Calculated properties

Ti(NH2)3-NHTi(NH2)3 dissolved in water, before reaction begins at the bond denoted by the dash by ωB97M-V/SMD//B3LYP-D4 => Ti(central)–N(leaving) Wiberg index 1.61, IAO partial charge of the central Ti 1.23 e, IAO partial charge of the leaving nitrogen atom -0.86 e, HOMO eigenvalue -8.664 eV, lowest unoccupied MO energy (orbital may be spatially diffuse) 0.564 eV
fourth transition state in the aqueous cleavage of the Ti-N bond of TiF3-NHTi(OH)3 (a cluster model of the oxidised surface of a nitride of Ti) by HO2⁻ (keeping its O-O bond), 3 further explicit waters, etchant at 1 mol/L, a path on which the metal first binds the new group; at this point: Ti-N breaks by ωB97M-V/SMD//B3LYP-D4 => Ti(central)–N(leaving) Wiberg index 0.06, IAO partial charge of the central Ti 1.54 e, IAO partial charge of the leaving nitrogen atom -0.92 e